antimonselite (antimony selenide), interstitial Ag by r2SCAN+rVV10 with HSE06 band edges (remark: a lower state may be missing) => lowest stable charge -1 e
first intermediate in the aqueous cleavage of the Si-N bond of SiF2-NH in the ring SiF2NH(SiH2NH)3 (a cluster model of silicon nitride) by H3PO4, 3 further explicit waters, etchant at 1 mol/L, associative path; at this point: adduct by ωB97M-V/SMD//B3LYP-D4 => Si-N Wiberg bond order (bond to the leaving group) 0.81, intrinsic atomic orbital charge on the central Si 1.90 e, intrinsic atomic orbital charge on the leaving N -1.18 e, Si-O Wiberg bond order (new bond) 0.50
MFM capacitor at V = 0 (film: Pca21 HfO$_2$ (001), both electrodes: TaC (111) with C termination), 8 cation planes thick, rock-salt TaC strained to fit the film, single domain, polarization counted from cubic fluorite by PBEsol with a finer k-mesh on r2SCAN+rVV10 geometries (remark: the same calculation in r2SCAN+rVV10 missed its lab check; an electrode reconstructed; an interface reacted; includes any change in the interface's bonding) => change in the electron barrier on polarization switching (pointing away from the electrode minus toward it) -0.83 eV
pyridine⁺ + NbF$_5$ + 2 e⁻ channel of gas-phase electron-impact ionization of NbF$_5$(py), py: pyridine by B2GP-PLYP-D3(BJ)//ωB97X-D3(BJ) (remark: not checked against measurements) => thermochemical threshold energy at 0 K 10.52 eV
SiH2(NEt2)2 adsorbed on fluorinated bixbyite In2O3(111), with 3.4 bridging F per nm², molecular adsorption, coverage 0.56 nm⁻² by r2SCAN+rVV10 (remark: at best metastable, as a reacted form is lower in r2SCAN+rVV10; a bond of the surface opens) => net Bader charge on the adsorbate 0.40 e, vacuum level shift on adsorption -0.57 eV
wurtzite aluminum nitride, B-Y pair (B$_\text{Al}$–Y$_\text{Al}$), charge +1, spin 1/2, about Cs symmetry, nucleus: Al with 4 N at 1.87 to 1.94 Å, 1.94 Å from the atom with the most spin by HSE06 (remark: the isotropic part lacks core polarization) => principal ²⁷Al hyperfine value (smallest in size) -21.1 MHz, principal ²⁷Al hyperfine value (middle in size) -23.5 MHz, principal ²⁷Al hyperfine value (largest in size) -24.1 MHz
Al(CH$_3$)$_3$I on Al-terminated D0₂₃-ZrAl$_3$(110) by rev-vdW-DF2 (remark: this method missed its lab check; an adsorbate has partly split) => formation energy (against Al(s), CH4(g), HI(g) and H2(g)) -0.51 eV
cubic gallium antimonide, substitutional Sc on the Ga site, each chemical potential set to the energy per atom of the pure element by HSE06 (remark: an unsure finite-size correction; a hybrid suits this metal reservoir poorly; not checked against measurements) => formation energy with Fermi level in mid gap -0.07 eV, most stable charge with Fermi level in mid gap 0.00 e, formation energy with Fermi level at valence band top (charge 0) -0.07 eV
gas-phase ligand-exchange reaction SiH(CH$_3$)$_3$ + SiCl(CH$_3$)$_3$ → SiHCl(CH$_3$)$_2$ + Si(CH$_3$)$_4$ by ωB97X-D3(BJ) => reaction entropy at 298 K and 1 bar -3.3 J/(mol K), zero-point contribution to the reaction enthalpy 0.0 kJ/mol
GaEt3 adsorbed on W(110), with half a layer of O in threefold hollows (2×1), molecular adsorption, coverage 0.88 nm⁻² by r2SCAN+rVV10 (remark: not checked against measurements) => adsorption energy (negative if bound) -1.17 eV
dissociation of adsorbed CH$_3$CH$_2$I into adsorbed C$_2$H$_5$ and I on CH$_2$CHCHCH$_2$-precovered Mo(110) (1.8 CH$_2$CHCHCH$_2$ per nm²), slab cell with a surface area of 1.12 nm² by harmonic transition-state theory on rev-vdW-DF2 (remark: this method missed its lab check on clean surfaces' barriers; the layer has a lower arrangement that the search missed; the saddle is mainly another motion than the bond's breaking; further bonds break past the saddle) => log10 of the forward rate constant in s⁻¹ (200 °C) 11.4, log10 of the forward rate constant in s⁻¹ (300 °C) 11.7, log10 of the forward rate constant in s⁻¹ (400 °C) 11.8, log10 of the backward rate constant in s⁻¹ (300 °C, per site at unit coverages) -6.2
reaction of Si(NHSiH$_3$)$_2$F-NHSiH$_3$ (cluster model of silicon nitride) with acetic acid in water that cleaves the Si-N bond, 3 extra explicit H2O, [etchant] = 1 M, associative pathway by LC-ωPBE-D3(BJ)/SMD//B3LYP-D4 (remark: this method missed its lab check; ωB97M-V's Si-N barriers are far below those from measured etch rates) => Gibbs energy barrier at 25 °C (largest rise from the reactants or any minimum reached first) 55.7 kJ/mol, log10 of the Eyring rate per bond in s⁻¹ (25 °C, 1 mol/L of etchant) 3.0